[MACE-MPA-0 (machine-learned potential)] SnCu₂Rh (C2/m, no. 12): highest zone-center phonon frequency of the computed cell = 201.6 1/cm